Calculated properties

| crystal | system | functional | remark | log10 of the equilibrium fractional coverage by the intact molecule at 250 °C, ignoring reactions |
|---|---|---|---|---|
| Mo(CO)₆-treated amorphous SiO₂ (4.1 OH/nm², Mo(CO)₅ adsorbed, CO released) | H2 adsorbed, cell footprint 1.45 nm², gas pressure set to 10 Pa | transition-state theory on rev-vdW-DF2//r2SCAN+rVV10 | not checked against measurements; one patch of a glass that a learned potential made; the slab has a lower form | -5.8 |